## wurtzite-type AlN with B substituting 8.33% of the cations in c-axis-oriented columns, stress-free, Al44B4N48 cell
DFT-LDA results
remark: the same calculation in r2SCAN+rVV10 missed its lab check
ε∞,⊥: 4.53
extraordinary component of the high-frequency dielectric tensor, E ∥ c: 4.73

## Ga-doped wurtzite Al₀.₆₇Sc₀.₃₃N with Ga on 8.33% of cation sites, stress-free, one quasi-random Al28Sc16Ga4N48 cell
r2SCAN+rVV10 results
remark: this method missed its lab check
ε∞,⊥: 5.06
extraordinary component of the high-frequency dielectric tensor, E ∥ c: 5.30

## Nd-doped wurtzite GaN with Nd on 25% of cation sites, stress-free, one quasi-random Ga36Nd12N48 cell
DFT (PBEsol) results
remark: the same calculation in r2SCAN+rVV10 missed its lab check
ε∞,⊥: 6.99
extraordinary component of the high-frequency dielectric tensor, E ∥ c: 7.01

## wurtzite AlN alloyed with Mg and Ta at 25% and 12.5% of the cation sites, respectively, (0001) film at -3% biaxial strain, one quasi-random Al30Mg12Ta6N48 cell
DFT (PBEsol) results
remark: the same calculation in r2SCAN+rVV10 missed its lab check
ε∞,⊥: 5.20
extraordinary component of the high-frequency dielectric tensor, E ∥ c: 5.61

## wurtzite Al0.67Sc0.33N with Hf on 18.8% of the cation sites and compensating vacancies on 6.25% of the cation sites, stress-free, one quasi-random Al20Sc16Hf9N48 cell
r2SCAN+rVV10 results
remark: this method missed its lab check
ε∞,⊥: 5.61
extraordinary component of the high-frequency dielectric tensor, E ∥ c: 6.20

## wurtzite AlN with Y on 33.3% of the cation sites, (0001) film at +1% biaxial strain, one quasi-random Al32Y16N48 cell
r2SCAN+rVV10 results
remark: this method missed its lab check
ε∞,⊥: 5.19
extraordinary component of the high-frequency dielectric tensor, E ∥ c: 5.26

## wurtzite GaN alloyed with Mg and Ge at 8.33% and 8.33% of the cation sites, respectively, stress-free, one quasi-random Ga40Mg4Ge4N48 cell
DFT (PBEsol) results
remark: the same calculation in r2SCAN+rVV10 missed its lab check
ε∞,⊥: 5.84
extraordinary component of the high-frequency dielectric tensor, E ∥ c: 6.03

## cation-substituted wurtzite AlN with 12.5 Mg and 12.5 Zr atoms per 100 cation sites and the dopants filling whole columns normal to the basal plane, stress-free, Al36Mg6Zr6N48 cell
r2SCAN+rVV10 results
remark: this method missed its lab check
ε∞,⊥: 4.70
extraordinary component of the high-frequency dielectric tensor, E ∥ c: 4.90

## wurtzite AlN alloyed with Ga and Lu at 4.17% and 4.17% of the cation sites, respectively, stress-free, one quasi-random Al44Ga2Lu2N48 cell
DFT (PBEsol) results
remark: the same calculation in r2SCAN+rVV10 missed its lab check
ε∞,⊥: 4.72
extraordinary component of the high-frequency dielectric tensor, E ∥ c: 4.94

## Ga-doped wurtzite Al₀.₈₃Sc₀.₁₇N with Ga on 50% of cation sites, stress-free, one quasi-random Ga24Al16Sc8N48 cell
r2SCAN+rVV10 results
remark: this method missed its lab check
ε∞,⊥: 5.17
extraordinary component of the high-frequency dielectric tensor, E ∥ c: 5.33

## wurtzite-type AlN with Sc substituting 41.7% of the cations in c-axis-oriented columns, stress-free, Al28Sc20N48 cell
r2SCAN+rVV10 results
remark: this method missed its lab check
ε∞,⊥: 5.18
extraordinary component of the high-frequency dielectric tensor, E ∥ c: 5.40

## wurtzite AlN alloyed with Li and Hf at 2.08% and 4.17% of the cation sites, respectively, stress-free, one quasi-random Al45Hf2LiN48 cell
hybrid DFT (HSE06) results
remark: the same calculation in r2SCAN+rVV10 missed its lab check
ε∞,⊥: 4.25
extraordinary component of the high-frequency dielectric tensor, E ∥ c: 4.45

## wurtzite AlN alloyed with Ga and Gd at 12.5% and 12.5% of the cation sites, respectively, stress-free, one quasi-random Al36Ga6Gd6N48 cell
DFT (PBEsol) results
remark: the same calculation in r2SCAN+rVV10 missed its lab check
ε∞,⊥: 5.29
extraordinary component of the high-frequency dielectric tensor, E ∥ c: 5.44

## In-doped wurtzite AlN with In on 33.3% of cation sites, (0001) film at +3% biaxial strain, one quasi-random Al32In16N48 cell
DFT-LDA results
remark: the same calculation in r2SCAN+rVV10 missed its lab check
ε∞,⊥: 5.50
extraordinary component of the high-frequency dielectric tensor, E ∥ c: 5.69

## wurtzite GaN alloyed with Ca and Zr at 8.33% and 8.33% of the cation sites, respectively, (0001) film at -2% biaxial strain, one quasi-random Ga40Ca4Zr4N48 cell
r2SCAN+rVV10 results
remark: this method missed its lab check
ε∞,⊥: 5.64
extraordinary component of the high-frequency dielectric tensor, E ∥ c: 5.92

## In-doped wurtzite Al₀.₈₃Sc₀.₁₇N with In on 12.5% of cation sites, stress-free, one quasi-random Al34Sc8In6N48 cell
DFT (PBEsol) results
remark: the same calculation in r2SCAN+rVV10 missed its lab check
ε∞,⊥: 5.30
extraordinary component of the high-frequency dielectric tensor, E ∥ c: 5.57

## wurtzite AlN alloyed with Li and Ta at 16.7% and 16.7% of the cation sites, respectively, stress-free, one quasi-random Al32Li8Ta8N48 cell
DFT-LDA results
remark: the same calculation in r2SCAN+rVV10 missed its lab check
ε∞,⊥: 5.78
extraordinary component of the high-frequency dielectric tensor, E ∥ c: 6.33

## wurtzite AlN with Ca on 4.17% of the cation sites and O on 4.17% of the anion sites, stress-free, one quasi-random Al46Ca2N46O2 cell
DFT (PBEsol) results
remark: the same calculation in r2SCAN+rVV10 missed its lab check
ε∞,⊥: 4.56
extraordinary component of the high-frequency dielectric tensor, E ∥ c: 4.78

## wurtzite GaN with Mg on 8.33% of the cation sites and Ti on 8.33% of the cation sites, (0001) film at -2% biaxial strain, one quasi-random Ga40Mg4Ti4N48 cell
r2SCAN+rVV10 results
remark: this method missed its lab check
ε∞,⊥: 5.50
extraordinary component of the high-frequency dielectric tensor, E ∥ c: 5.86

## B-doped wurtzite GaN with B on 8.33% of cation sites, (0001) film at -3% biaxial strain, one quasi-random Ga44B4N48 cell
r2SCAN+rVV10 results
remark: this method missed its lab check
ε∞,⊥: 5.17
extraordinary component of the high-frequency dielectric tensor, E ∥ c: 5.63

## wurtzite AlN alloyed with Ca and V at 4.17% and 2.08% of the cation sites, respectively, stress-free, one quasi-random Al45Ca2VN48 cell
hybrid DFT (HSE06) results
remark: the same calculation in r2SCAN+rVV10 missed its lab check
ε∞,⊥: 4.31
extraordinary component of the high-frequency dielectric tensor, E ∥ c: 4.51

## wurtzite GaN with Y on 8.33% of the cation sites, (0001) film at +1% biaxial strain, one quasi-random Ga44Y4N48 cell
DFT (PBEsol) results
remark: the same calculation in r2SCAN+rVV10 missed its lab check
ε∞,⊥: 6.16
extraordinary component of the high-frequency dielectric tensor, E ∥ c: 6.27

## Cd-doped wurtzite ZnO with Cd on 16.7% of cation sites, stress-free, one quasi-random Zn40Cd8O48 cell
hybrid DFT (HSE06) results
remark: the same calculation in r2SCAN+rVV10 missed its lab check
ε∞,⊥: 3.89
extraordinary component of the high-frequency dielectric tensor, E ∥ c: 3.94

## wurtzite GaN alloyed with Mg and Sn at 4.17% and 4.17% of the cation sites, respectively, stress-free, one quasi-random Ga44Mg2Sn2N48 cell
DFT (PBEsol) results
remark: the same calculation in r2SCAN+rVV10 missed its lab check
ε∞,⊥: 5.94
extraordinary component of the high-frequency dielectric tensor, E ∥ c: 6.13